With DFT (r2SCAN), we obtain for Li2Al3AsS4 (P1) an energy of formation of -1.25 eV per atom. With hybrid DFT (HSE06), we obtain for Sr$_{3}$MgZrO$_{6}$ (No. 167) a theoretical band gap of 5.61 eV. Calculations on the (11$\bar{2}$0) facet of Ba$_{2}$SrTeO$_{6}$ (No. 148) with DFT (r2SCAN) yield a surface energy of 1.13 J/m². With r2SCAN+rVV10, we obtain for interstitial Ag in Hg2CdTe2Se (Cmc21) a binding energy of one added Ag atom of -1.25 eV, a volume that one added Ag atom takes up of 23.5 Å³ and a change of the cell's net moment with one Ag atom added of 0.00 μB. With DFT (r2SCAN), we obtain for BaCo$_{2}$(AsO$_{4}$)$_{2}$ (No. 148) a density of 5.21 g/cm³, an energy above competing phases of 1 meV/atom and a cohesive energy of 4.81 eV/atom. With DFT (LDA), we obtain for LaPt3Se4 (Pm-3n) a volume of 20.8 Å³ per atom. With DFT (r2SCAN), we obtain for the (112) facet of Ca$_{2}$Pd$_{7}$Al (No. 123) a work function of 3.65 eV. Calculations on 1T-ZrS$_{2}$ with r2SCAN+D4 yield a net moment of 0.00 μB per atom. With DFT (r2SCAN), we obtain for the (011) surface of Fe2RuAl2Si3 (P-1) a surface energy of 1.79 J/m². With r2SCAN+rVV10, we obtain for Be2AlSbTe2 (Cc) a net moment of 0.00 μB per atom. With DFT (LDA), we obtain for Rb$_{2}$Te$_{3}$ (No. 71) an energy of formation of -0.74 eV per atom. With hybrid DFT (HSE06), we obtain for BiIn15Mo8O48 (Cmm2) a volume of 12.3 Å³ per atom. Calculations on ScS$_{2}$ (No. 71) with DFT (r2SCAN) yield a density of 3.11 g/cm³, an energy above competing phases of 111 meV/atom and a cohesive energy of 5.03 eV/atom. Calculations on Ba$_{6}$IrGa$_{2}$ (No. 189) with DFT (r2SCAN) yield a bulk modulus of 21 GPa. With r2SCAN+rVV10, we obtain for La3AsTe3 (Pnma) a volume of 33.3 Å³ per atom. With revTPSS, we obtain for TiTaC2 (I41/amd) an energy of formation of -0.90 eV per atom. Calculations on HgGaSbTe (No. 160) with r2SCAN+rVV10 yield a volume of 31.3 Å³ per atom. With DFT (r2SCAN), we obtain for ReRuAlSi$_{2}$ (No. 107) a bulk modulus of 233 GPa. Calculations on the triclinic PbNd3Sb4Se4S8 (100) surface (P1) with r2SCAN+rVV10 yield a surface energy of 0.41 J/m². With DFT (r2SCAN), we obtain for Ba$_{6}$Sr$_{4}$V$_{6}$O$_{25}$ (No. 1) a density of 4.45 g/cm³, an energy above competing phases of 26 meV/atom and a cohesive energy of 5.99 eV/atom. Calculations on In$_{3}$Al$_{3}$SiS$_{8}$ (No. 5) with r2SCAN+rVV10 yield a volume of 23.6 Å³ per atom. Calculations on Li$_{2}$CdSe$_{2}$ (No. 137) with r2SCAN+rVV10 yield a volume of 22.1 Å³ per atom. With DFT (r2SCAN), we obtain for CuBe$_{7}$Zn$_{4}$ (No. 166) an energy of formation of -0.01 eV per atom. Calculations on Ti2MoTe2S4 (P63/mmc) with r2SCAN+rVV10 yield a theoretical band gap of 0.00 eV. With hybrid DFT (HSE06), we obtain for CaTi2O5 (P1) a net moment of 0.00 μB per atom. With DFT (r2SCAN), we obtain for Mn4Co4Rh4SnSb3 (P-43m) an energy of formation of -0.35 eV per atom. With DFT (r2SCAN), we obtain for Ti$_{2}$W$_{7}$N$_{10}$ (No. 6) a theoretical band gap of 0.00 eV. Calculations on HgBe$_{7}$Te$_{8}$ (No. 111) with DFT (r2SCAN) yield a net moment of 0.00 μB per atom. Calculations on Na4Mg3ZnH12 (P-1) with DFT (r2SCAN) yield an energy of formation of -0.24 eV per atom. Calculations on Ca$_{2}$Pb$_{3}$V$_{3}$O$_{12}$F (No. 176) (ISPIN = 1) with DFT (r2SCAN) yield a density of 5.77 g/cm³ and a cohesive energy of 5.49 eV/atom. Calculations on scheelite-type BaWO$_{4}$ with r2SCAN+rVV10 yield a volume of 16.5 Å³ per atom. With r2SCAN+rVV10, we obtain for Nb$_{2}$MoO$_{6}$ (No. 136) a largest atomic moment of 1.03 μB, a magnetisation of 0.00 T and a lead of parallel spins over the best other order of -71 meV per magnetic atom.